DFT results

1. Si, germanium–gold complex (Ge_Si–Au_Si), charge +1, spin 1, about Cs symmetry, nucleus: Si with 4 Si at 2.34 to 2.36 Å, 3.88 Å from the atom with the most spin, mean of 2 alike: HSE06 (remark: the ground state is unsure; the isotropic part lacks core polarization) ²⁹Si isotropic hyperfine coupling constant -4.64 MHz, ²⁹Si dipolar hyperfine coupling T (A∥ = a_iso + 2T) -2.15 MHz
2. 4H-CSi, gold on the silicon site, 4H polytype, charge -2, spin 1/2, on the hexagonal site of Si, about Cs symmetry, nucleus: Si with 4 C at 1.82 to 1.90 Å, 3.1 Å from the atom with the most spin, mean of 4 alike: DD-PBE0 on HSE06 geometries (remark: the isotropic part lacks core polarization) ²⁹Si isotropic hyperfine coupling constant 10.8 MHz, ²⁹Si dipolar hyperfine coupling T (A∥ = a_iso + 2T) -0.27 MHz